{"formula": "glassy InGaZnO4", "case": "O atom (bonded to 1 Ga and 3 Zn; 2.87 Å from the defect) at an O vacancy holding two H (charge +2; as one H on metal and a hydroxyl; the missing O was bonded to 3 In and 1 Zn; nearest metals Zn at 1.7 Å, In at 2.2 Å, In at 2.3 Å, In at 2.5 Å and Zn at 3.0 Å)", "xc": "r²SCAN", "remark": "such values missed their lab check; a learned potential made the glass; the sign means little, as η is near 1", "¹⁷O quadrupole coupling constant (C_Q) [MHz]": 1.87, "electric-field-gradient (EFG) asymmetry η": 0.99}